rev-vdW-DF2 run on ordered W₀.₅Mo₀.₅O₃ [P2₁/m], +3% (001) biaxial strain, out-of-plane dimension fixed finished: mean distance to the nearest neighbour = 1.795 Å, shortest distance from O to its first shell of neighbours = 1.685 Å, longest distance from O to its first shell of neighbours = 2.163 Å
DFT (PBE) run on LAO [I4/mcm], uniaxial strain ∥ [001]: +3%, transverse dimensions constant finished: mean distance to the nearest neighbour = 2.062 Å, shortest distance from Al to its first shell of neighbours = 1.926 Å, longest distance from Al to its first shell of neighbours = 1.975 Å
DFT (PBEsol) run on rutile GeO2 [P42/mnm], +6.75% shear strain between [100] and [001] finished: mean distance to the nearest neighbour = 1.853 Å, shortest distance from O to its first shell of neighbours = 1.853 Å, longest distance from O to its first shell of neighbours = 1.920 Å
DFT (PBEsol) run on TiMoSeTe₃, two-dimensional structure, fixed WMoSeTe₃ cell finished: mean distance to the nearest neighbour = 2.605 Å, height between the outermost atoms = 3.766 Å, mean distance from the Ti site to its 6 nearest neighbours = 2.680 Å
DFT (PBEsol) run on CuCrOS [Pm], shear strain of +3.6% between the [010] and [100] directions finished: mean distance to the nearest neighbour = 2.031 Å
DFT (PBEsol) run on ordered Ta₀.₅Nb₀.₅N [Pmm2], shear strain of +4.5% between the [100] and [001] directions finished: mean distance to the nearest neighbour = 2.169 Å, shortest distance from N to its first shell of neighbours = 2.158 Å, longest distance from N to its first shell of neighbours = 2.285 Å
DFT (PBEsol) run on MoFe [Cmme], uniaxial strain ∥ [100]: +2%, transverse dimensions constant finished: mean distance to the nearest neighbour = 2.505 Å, shortest distance from Mo to its first shell of neighbours = 2.583 Å, longest distance from Mo to its first shell of neighbours = 3.165 Å
DFT (PBEsol) run on NiZn [Pm3̄m], fixed AgZn cell finished: mean distance to the nearest neighbour = 2.698 Å, mean distance from the Ni site to its 8 nearest neighbours = 2.698 Å
DFT (PBE) run on Fe₂Pt₃Pd₃ [P4mm], -2.25% (001) biaxial strain, out-of-plane dimension fixed finished: mean distance to the nearest neighbour = 2.694 Å, shortest distance from Pd to its first shell of neighbours = 2.694 Å, longest distance from Pd to its first shell of neighbours = 2.730 Å
DFT (PBEsol) run on cubic calcium fluoride, shear strain of +2.25% between the [001] and [110] directions finished: mean distance to the nearest neighbour = 2.328 Å, shortest distance from F to its first shell of neighbours = 2.328 Å, longest distance from F to its first shell of neighbours = 2.365 Å
DFT (PBE) run on AsNbO₄ [Cmcm], fixed AsVO₄ cell finished: mean distance to the nearest neighbour = 1.942 Å, mean distance from the Nb site to its 6 nearest neighbours = 2.010 Å
DFT (PBE) run on ordered Ge₀.₅Si₀.₅C [P6₃mc], fixed TiSiC₂ cell finished: mean distance to the nearest neighbour = 1.941 Å, mean distance from the Ge site to its 4 nearest neighbours = 1.997 Å